According to DFT (r2SCAN), Cd4MgY2 (space group C2/m, monoclinic) has a ρ of 6.391 g/cm3, an avg. NN distance rNN of 2.948 Å, an a-axis length of 10.87 Å, a b of 4.755 Å, a c lattice constant of 6.996 Å and a conventional unit-cell parameter β of 110.5 degrees.